Calculated properties

According to r²SCAN+rVV10, P21/c ZrO2 with 3.12% of the cations replaced by Ba, charge-balanced by O vacancies at 1.56% site concentration (polar-phase (001) in-plane lattice, ε_∥ = +3%, this phase in its lowest-energy epitaxial orientation, single quasirandom Zr31BaO63 supercell) has a mean Z* of Ba of 2.90 e, a mean Z* of Zr of 5.28 e and a mean Z* of O of -2.64 e.
At the r²SCAN+rVV10 level, polar Pca2₁ Hf0.5Zr0.5O2 containing Ba on 3.12% of cation sites together with compensating O-site vacancies on 1.56% of O sites ((001) film, biaxial strain ε = 0%, one quasi-random cation arrangement in a Zr16Hf15BaO63 cell) shows a mean Z* of Ba of 2.86 e, a mean Z* of Hf of 5.24 e, a mean Z* of Zr of 5.30 e and a mean Z* of O of -2.64 e.